Computed values

Calculations on the gas-phase dissociation Ti(allyl)Cl3 → Ti(allyl)Cl2 + Cl with B2GP-PLYP-D3(BJ)//ωB97X-D3(BJ) (remark: not checked against measurements) yield a ΔE_diss(0 K) of 3.71 eV.

With r²SCAN-D4//ωB97X-D3(BJ), we obtain for the gas-phase dissociation InCl2(StBu) → InCl2 + StBu (remark: not checked against measurements) a ΔE_diss(0 K) of 2.78 eV.

With CCSD(T)//ωB97X-D3(BJ), we obtain for the removal of one oxygen atom from an isolated RuO₂ molecule to leave RuO (remark: not checked against measurements; some of this molecule's thresholds have a large triples correction) a ΔE_diss(0 K) of 5.53 eV.

With PBE0-D3(BJ)//ωB97X-D3(BJ), we obtain for the gas-phase fragmentation of In(NH₃) into atomic indium and NH₃ (remark: not checked against measurements) a ΔE_diss(0 K) of 0.30 eV.

With PBE0-D3(BJ)//ωB97X-D3(BJ), we obtain for the gas-phase dissociation Hnacnac → CH3NHC(CH2)CHC(CH3)NCH3 + H (parent molecule: N,N'-dimethyl-2,4-pentanediimine (enamine)) (remark: not checked against measurements) a ΔE_diss(0 K) of 3.58 eV.

Calculations on the gas-phase dissociation GaCl2(NMe2) → GaCl(NMe2) + Cl with CCSD(T)//ωB97X-D3(BJ) (remark: not checked against measurements) yield a ΔE_diss(0 K) of 4.39 eV.

With r²SCAN-D4//ωB97X-D3(BJ), we obtain for the gas-phase dissociation MoCp2H2 → MoCpH2 + Cp (remark: not checked against measurements) a ΔE_diss(0 K) of 4.77 eV.

Calculations on the gas-phase dissociation Te(vinyl)Cl → Te(vinyl) + Cl with CCSD(T)//ωB97X-D3(BJ) (remark: not checked against measurements) yield a ΔE_diss(0 K) of 2.57 eV.

Calculations on the gas-phase dissociation SiMe3(OAc) → SiMe2(OAc) + CH3 with PBE0-D3(BJ)//ωB97X-D3(BJ) (remark: not checked against measurements) yield a ΔE_diss(0 K) of 3.81 eV.

With B2GP-PLYP-D3(BJ)//ωB97X-D3(BJ), we obtain for the removal of one fluorine atom from an isolated CFBr molecule to leave CBr (remark: not checked against measurements) a ΔE_diss(0 K) of 4.88 eV.

With r²SCAN-D4//ωB97X-D3(BJ), we obtain for the gas-phase dissociation InHMeCl → InMeCl + H (remark: not checked against measurements) a ΔE_diss(0 K) of 2.76 eV.

Calculations on gas-phase SnF₂(NH₂) fragmentation yielding SnF₂ and NH₂ with r²SCAN-D4//ωB97X-D3(BJ) (remark: not checked against measurements) yield a ΔE_diss(0 K) of 1.12 eV.

Calculations on the gas-phase dissociation GeCl2(OtBu) → GeCl(OtBu) + Cl with r²SCAN-D4//ωB97X-D3(BJ) (remark: not checked against measurements) yield a ΔE_diss(0 K) of 2.11 eV.

With B2GP-PLYP-D3(BJ)//ωB97X-D3(BJ), we obtain for the gas-phase dissociation GeH2Br2 → GeH2Br + Br (remark: not checked against measurements) a ΔE_diss(0 K) of 3.43 eV.

With ωB97M-V//ωB97X-D3(BJ), we obtain for the gas-phase dissociation SiMe(NHMe) → Si(NHMe) + CH3 (remark: not checked against measurements) a ΔE_diss(0 K) of 3.19 eV.

Calculations on the gas-phase dissociation GaCl2(OH) → GaCl(OH) + Cl with r²SCAN-D4//ωB97X-D3(BJ) (remark: not checked against measurements) yield a ΔE_diss(0 K) of 4.13 eV.